First-principles data

With DFT (LDA), we obtain for Sb substituting for Te in a sheet of Mo2SSe2Te (12.5% Sb) a M_tot per cell of 0.993 Bohr magnetons and a maximum site-projected spin moment of 0.234 Bohr magnetons.

Calculations on the (010) surface plane of CoPdNi3 in Cm (7.6 Å thick) with hybrid DFT (HSE06) yield a calculated VBM–CBM gap of 0.00 eV.

Calculations on the (100) surface plane of ordered Ta0.5Nb0.5W3 in Imm2 (7.9 Å thick) with hybrid DFT (HSE06) yield an E_vac − EF of 4.15 eV.

With vdW-DF-cx, we obtain for the point defect Ir_Mg in pyrite-type magnesium peroxide (1 of 8 replaced) (remark: doubtful: it includes the strain energy of another functional's geometry) a substitution energy E_sub of 5.74 eV.